Computed values

Q: What does PBEsol give for Ga4AlBN6 (R3, no. 146)?
A: The K_0 is 209 GPa.

Q: What does PET-OMAD-S (machine-learned potential) give for AlZrTa (Cmme, no. 67)?
A: The K_0 is 110 GPa.

Task: estimate the PBEsol result for B2 ScIr (Pm-3m, no. 221).
Answer: K_0 184 GPa

Q: What does PET-OMat-S+D3(BJ) (machine-learned potential) give for InGa5Se6 (Cm, no. 8)?
A: The K_0 is 28 GPa.

Task: estimate the PET-OMAD-S (machine-learned potential) result for NbMo2 (Fmmm, no. 69).
Answer: K_0 222 GPa

Task: estimate the PBEsol result for Ti3Ru (Fm-3m).
Answer: K_0 167 GPa

Task: estimate the PBEsol result for SrAg2SiS3Se (P1).
Answer: K_0 51 GPa

Q: What does PBEsol give for Sc3HfZr2Ir6 (C2/m)?
A: The K_0 is 198 GPa.

Q: What does PBEsol give for K2ScInCl6 (R-3, no. 148)?
A: The K_0 is 18 GPa.

Task: estimate the PBEsol result for B5P2AsBi2 (C2, no. 5).
Answer: K_0 125 GPa

Q: What does PBEsol give for Lu2S (P63mc)?
A: The K_0 is 76 GPa.

Task: estimate the r2SCAN result for Zn2Cd5Te7 (Imm2, no. 44).
Answer: K_0 43 GPa

Task: estimate the PBE0 result for Zr3Si3N8 (R-3m, no. 166).
Answer: K_0 246 GPa

Task: estimate the PET-OMAD-S (machine-learned potential) result for Hg6SSe2Te3 (P3m1, no. 156).
Answer: K_0 45 GPa

Q: What does rev-vdW-DF2 give for BaSrBiBr (R-3m, no. 166)?
A: The K_0 is 25 GPa.

Task: estimate the PBEsol result for Sc2RuCu2 (I4/mmm, no. 139).
Answer: K_0 129 GPa

Q: What does MACE-MPA-0 (machine-learned potential) give for Y2NiCuC (P4/mmm, no. 123)?
A: The K_0 is 93 GPa.

Task: estimate the HSE06 result for Ag2Cu2Sn (I4mm, no. 107).
Answer: K_0 83 GPa

Task: estimate the PBEsol result for BePbPAs (I212121, no. 24).
Answer: K_0 65 GPa

Task: estimate the rVV10 result for TiZrSe3Te (P3m1).
Answer: K_0 34 GPa

Q: What does MACE-MPA-0 (machine-learned potential) give for HfNbBN (R3m, no. 160)?
A: The K_0 is 227 GPa.

Q: What does PBEsol give for AgRh2Si (P4/mmm, no. 123)?
A: The K_0 is 199 GPa.

Task: estimate the PET-MAD-S 1.6 (machine-learned potential) result for La2ScInN4 (P4/mmm, no. 123).
Answer: K_0 141 GPa

Q: What does PET-OMAD-S (machine-learned potential) give for ordered AlAs0.4Sb0.6 (I-4m2, no. 119)?
A: The K_0 is 55 GPa.

Q: What does PET-OMat-S (machine-learned potential) give for W2RuNi (P4/mmm)?
A: The K_0 is 275 GPa.

Task: estimate the rev-vdW-DF2 result for AlAsSiS (P3m1, no. 156).
Answer: K_0 33 GPa

Task: estimate the PBEsol result for SrHfF6 (Fm-3m, no. 225).
Answer: K_0 52 GPa

Task: estimate the PBEsol result for ZrN (P63/mmc, no. 194).
Answer: K_0 265 GPa
As measured, ZrN (cubic rocksalt, Fm-3m) has a bulk modulus of 249 GPa.

Task: estimate the PBEsol result for ordered Ba0.5Ca0.5S (R-3m, no. 166).
Answer: K_0 53 GPa

Task: estimate the MACE-MPA-0 (machine-learned potential) result for MgSn2Bi2 (Cmc21, no. 36).
Answer: K_0 30 GPa

Q: What does SevenNet-l3i5 (machine-learned potential) give for Mg2ZnCdPt2O8 (Imm2)?
A: The K_0 is 131 GPa.

Q: What does PBEsol give for AgZrRuRh (F-43m, no. 216)?
A: The K_0 is 193 GPa.